scalar-relativistic r2SCAN run on pair of neutral Mn and Bi atoms in vacuum, lowest electronic state found, the interaction energy over the bare nuclei's repulsion (remark: not checked against measurements) finished: screening function (0.35 Å apart) = 0.0880, screening function (0.4 Å apart) = 0.0688, screening function (0.45 Å apart) = 0.0548, screening function (0.5 Å apart) = 0.0442, screening function (0.6 Å apart) = 0.0288, screening function (0.7 Å apart) = 0.0190
ωB97M-V//ωB97X-D3(BJ) run on dissociative attachment process e + TiHF3 → F + TiHF2⁻ in the gas phase (remark: not checked against measurements) finished: thermochemical threshold energy at 0 K = 4.68 eV
transition-state theory on rev-vdW-DF2//r2SCAN+rVV10 run on bare Ru(0001) surface, HfCl4 adsorbed on a full inhibitor layer of 1-hexyne (bound by BuCCH → C6H9* + ½ H2; 6.3 per nm²), 1.57 nm² cell, gas at 10 Pa (remark: not checked against measurements; with estimated vibrations) finished: log10 of the equilibrium fractional coverage by the intact molecule, ignoring reactions (250 °C) = -10.6
r2SCAN with semicore states run on non-crystalline In–Ga–Zn oxide with [In]:[Ga]:[Zn] = 2:1:1, Zn atom (bonded to 4 O at 1.93 to 2.07 Å), defect-free, quenched sample 6 (remark: such values missed their lab check; a learned potential made the glass) finished: quadrupole coupling C_Q of ⁶⁷Zn = -16.1 MHz
optB88-vdW//rev-vdW-DF2 run on dissociation of adsorbed Mo(NH)F5 into adsorbed Mo(NH)F4 and F on Mo/N-terminated β-Mo2N(001) (remark: the same calculation in rev-vdW-DF2 missed its lab check) finished: activation barrier from the adsorbed reactant = 0.34 eV
PBEsol run on otherwise H-covered Si(111), band of the symmetric Ge-H stretch of GeH3 bonded to Si (one mode per cell) at the reacting site after the step GeH4(g) → GeH3* + H* (at two neighbouring top atoms (bare Si and bare Si)), 1.2 nm² cell (remark: not checked against measurements; the product may have lower forms) finished: infrared intensity (per cell, field normal to the surface) = 26 km/mol
PW6B95-D3(BJ)//ωB97X-D3(BJ) run on reactant complex of the gas-phase oxidative addition Mo(CH2CHCH2)Cp(CO) + HI → MoH(CH2CHCH2)CpI(CO), singlet (remark: not checked against measurements) finished: enthalpy at 298 K relative to the separated reactants = -78.0 kJ/mol
r2SCAN on r2SCAN+rVV10 geometries run on bare Mo(110), surface Mo atom (bonded to 10 Mo, and to Cl of the adsorbate; level with the adsorbate-free surface's top heavy atom; one of 3 alike) beside the adsorbed product of the step SiH2Cl* → SiH2* + Cl* (earlier: SiH2Cl2 dissociates at its bond to Cl), coverage 0.89 per nm² (remark: the product may have lower forms) finished: Bader charge of Mo (ground state) = 0.12 e, Bader charge of Mo (with the core hole, counting its charge) = -0.30 e, range of the initial-state Mo 3d5/2 shifts over the like atoms (highest less lowest) = 0.08 eV
r2SCAN (VASP) run on cubic gallium phosphide (GaP) (space group F-43m), substitutional Y on the Ga sublattice at an anti-phase boundary on (110), after sliding sideways from the ideal structure, charge 0 finished: Bader charge of Y (on the site nearest the fault plane) = 1.7 e, shortest Y-P distance (on the site nearest the fault plane) = 2.606 Å, displacement of Y off its site (on the site nearest the fault plane) = 0.89 Å, Bader charge of Y (far from the fault) = 1.8 e, shortest Y-P distance (far from the fault) = 2.632 Å, displacement of Y off its site (far from the fault) = 0.02 Å
PBEsol at r2SCAN's lattice run on alpha-quartz silica (space group P3_221), magnesium–hydrogen complex (Mg_Si–H_i), charge -1, C1 symmetry, local vibrational mode: the 3rd highest of 3, mostly of atoms other than the defect's H, in a phonon gap (remark: its lab check passed, but had no case like this) finished: harmonic wavenumber (72-site cell, one k-point) = 914 cm-1
PBE0-D3(BJ) run on the gas-phase reaction NbO(NH2)3 → NbO(NH2)2 + NH2 (remark: not checked against measurements) finished: bond dissociation enthalpy at 298 K = 384.6 kJ/mol, reaction entropy at 298 K and 1 bar = 156 J/(mol K)
r2SCAN-D4//PBE0-D3(BJ) run on gas-phase reaction Ba(dmamp)2 → Ba(dmamp) + dmamp, dmamp: 1-dimethylamino-2-methyl-2-propoxo (remark: not checked against measurements) finished: bond dissociation enthalpy at 298 K = 387.3 kJ/mol
HSE06 run on wurtzite zinc oxide, silicon–vacancy complex (Si_Zn–V_Zn), in the lowest form on its migration path (remark: a rival form or path lies close; not checked against measurements) finished: relaxation volume (charge 0) = -2.2 Å³
r2SCAN+rVV10 run on Ir(111) surface with a 1/4 ML (2×2) oxygen overlayer in fcc hollow sites, P atom (in HP; bonded to H, and to O and 2 Ir of the surface) of reacted PH3 (split into HP (on Ir and O), OH (with O from the slab, with no bond to the surface) and H (on Ir)), coverage 0.98 per nm² (remark: other products may be lower) finished: bond length P-H = 1.41 Å, bond length P-O (to the surface) = 1.61 Å, shortest bond length P-Ir (to the surface) = 2.22 Å, longest bond length P-Ir (to the surface) = 2.26 Å, height above the adsorbate-free surface's top heavy atom = 0.7 Å
HSE06 on r2SCAN+rVV10 geometries run on gallium-doped wurtzite Al0.75Sc0.25N (16.7% of cation sites), (0001) film at -2% biaxial strain, one quasi-random Al28Sc12Ga8N48 cell, lowest unconstrained path found for polarization reversal in 48 formula units (remark: not checked against measurements) finished: switching barrier = 84.1 meV per formula unit
HSE06 run on β-Ga2O3 (space group C2/m), Cr on Ga's site, charge +1, spin 1, on the Ga site with 6 O at a mean 2.00 Å, about Cs symmetry, nucleus: Ga with 4 O at 1.83 to 1.86 Å, 3.33 Å from the atom with the most spin, mean of 2 alike finished: quadrupole coupling eQVzz/h of ⁶⁹Ga = 17.1 MHz, field-gradient asymmetry η = 0.19, net spin on the atom (in its Voronoi cell) = 0.004 electrons, net s spin on the atom (in its PAW sphere) = 0.002 electrons, net p spin on the atom (in its PAW sphere) = 0.003 electrons
PBEsol run on WSi2, (2 2 -1) surface, C11b structure, unreconstructed, vicinal to (110), second lowest-energy edge termination in PBEsol at midway chemical potentials, whose least coordinated atom is Si with 5 neighbours, stoichiometric (remark: not checked against measurements) finished: surface energy = 2.7 J/m²
r2SCAN run on ScAl (space group Pm-3m), F migration by the interstitial mechanism, at the highest saddle for diffusion in three dimensions, F next to 1 Al and 2 Sc finished: shortest F-Al distance = 1.81 Å, shortest F-Sc distance = 2.07 Å, distance of F from the nearest ideal Al site = 1.44 Å, length of F's hop = 2.38 Å
TASK run on interstitial H near the Si0.5Ge0.5/Si(001) heterointerface, Si0.5Ge0.5 coherent with the Si substrate, 8.1 Å into the Si0.5Ge0.5 from interface 1, bonded to 1 Ge + 1 Si at charge +1, bonded to 1 Si at charge -1 (remark: one site in one model; the same calculation in HSE06 missed its lab check) finished: effective correlation energy U (charge 0) = -0.61 eV
r2SCAN on HSE06 geometries run on wurtzite aluminum nitride (space group P6_3mc), germanium at the nitrogen position (Ge_N), charge +2, spin 3/2, about C3v symmetry, nucleus: Ge with 4 Al at 2.40 to 2.44 Å, part of the defect and with the most spin (remark: the isotropic part lacks core polarization) finished: isotropic ⁷³Ge hyperfine coupling a = 6.02 MHz, axial ⁷³Ge hyperfine coupling b (A∥ = a + 2b) = 0.44 MHz
ωB97M-V//ωB97X-D3(BJ) run on reactant complex of the gas-phase protolysis Rh(acac)(cod) + HCl → Rh(cod)Cl + Hacac, singlet; Hacac: acetylacetone (enol), acac: acetylacetonate, cod: 1,5-cyclooctadiene (remark: not checked against measurements) finished: enthalpy at 298 K relative to the separated reactants = -30.0 kJ/mol
r2SCAN run on Ru substituting for Co at the coincidence interface of Si-terminated CoSi2(111) with β-Si3N4(0001), substituting on the most compressed Co site, one solute atom per 0.49 nm², matched at 4:1 surface cells, rotated by 0°, Si3N4 strained by -1.2% and -1.2% (remark: not checked against measurements; an idealized interface, with no sites tried inside the Si3N4) finished: segregation energy from a substitutional site in bulk CoSi2 (negative if bound) = -0.67 eV
r2SCAN run on excess K atom in non-crystalline ZrSiO4, charge +1, mean over cells' lowest sites (remark: a learned potential made the glass) finished: Bader charge of K = 0.89 e, net spin moment = 0 μB
PBEsol on rescaled r2SCAN geometries run on tetragonal tantalum arsenide (TaAs) (space group I4_1md), free-standing (100) slab, 1.72 nm thick,, 10 atomic layers, 300 K, current along [001] (remark: not checked against measurements) finished: ballistic conductance per width (Fermi level shifted by -0.2 eV) = 2.71 G₀/nm, ballistic conductance per width (Fermi level shifted by -0.1 eV) = 2.38 G₀/nm, ballistic conductance per width (Fermi level shifted by +0.1 eV) = 2.21 G₀/nm, ballistic conductance per width (Fermi level shifted by +0.2 eV) = 3.70 G₀/nm
r2SCAN run on cubic germanium (Ge) (space group Fd-3m), As_Ge at the 90° Shockley partial, Burgers vector 1/6⟨112⟩, line along ⟨110⟩, glide plane (111), core structure: glide set, with the double-period reconstruction, one defect per 16.1 Å of line finished: distance from As to its nearest atom (at the core, charge +1) = 2.44 Å, Löwdin charge of As (at the core, charge +1) = 0.10 e, distance of its best site from the core's centre (charge +1) = 4.5 Å, excess Voronoi volume of its best site in the clean core (charge +1) = -5.8 %
r2SCAN+rVV10 run on EtOH adsorbed on amorphous Al2O3 with 7.2 F per nm², coverage 0.90 per nm², intact (remark: one small patch, and a learned potential made the glass; the surface is metastable, as it has a lower form) finished: net Bader charge on the adsorbate = 0.04 e, vacuum level shift on adsorption = -1.05 eV
ωB97M-V//ωB97X-D3(BJ) run on electron-impact cracking of ClO3F gas to ClO3⁺ + F + 2e⁻ (remark: not checked against measurements) finished: thermochemical threshold energy at 0 K = 13.79 eV
r2SCAN run on non-crystalline In–Ga–Zn oxide with [In]:[Ga]:[Zn] = 3:1:2, In atom (bonded to 5 O; to 6 O without the defect; 2.51 Å from the defect) at an O vacancy (charge +2; the missing O was bonded to 2 In and 2 Zn; nearest metals Zn at 2.1 Å, In at 2.4 Å, In at 2.5 Å, Zn at 2.5 Å and In at 3.2 Å) (remark: such values missed their lab check, which had only other elements; a learned potential made the glass; the sign means little, as η is near 1) finished: quadrupole coupling C_Q of ¹¹⁵In = -242 MHz, field-gradient asymmetry η = 0.90
HSE06 (partly with r2SCAN force constants) + T-matrix and Boltzmann transport run on cubic diamond (carbon), chlorine on a lattice site (Cl_C), charge +2, 1 unpaired electron, no free-carrier scattering (remark: the same calculation in r2SCAN missed its lab check on dopants that give free carriers; leaves out scattering by the defect's spin or reorientation; rough, as it's largely extrapolated to long waves; from a small supercell, whose images affect the defect strongly; the force constants are rough) finished: lattice thermal conductivity at 300 K (1e21 defects/cm³) = 198 W/(m K)
RPBE//rev-vdW-DF2 run on surface reaction CN(a) → C(a) + N(a) on the Ni(111) facet finished: activation barrier from the adsorbed reactant = 1.95 eV
r2SCAN on r2SCAN+rVV10 geometries run on hydrogenated amorphous silicon-carbon alloy (a-SiC:H) with 42 at.% H (model composition Si40C44H60), reaction Si-C + H2 → Si-H + H-C of one molecule with one Si-C bond, at one 1.94 Å bond picked for a low transition state, with the attacked Si bonded to 3 C and 1 Si, and the leaving C to 1 H and 3 Si at angles of 105°, 111° and 112° to the bond (remark: barely checked against measurements; the glass is a bond-switching model; other bonds change too; probably about 0.2 eV too low, to judge by coupled cluster on molecules) finished: transition-state energy (relative to the free gas and the empty glass) = 2.09 eV, activation barrier (from the molecule's lowest state beside the bond) = 1.26 eV
B2GP-PLYP-D3(BJ)//ωB97X-D3(BJ) run on e + GeCl2(OH2) → H2O + GeCl2+ + 2e (dissociative ionization, gas phase) (remark: not checked against measurements) finished: thermochemical threshold energy at 0 K = 10.60 eV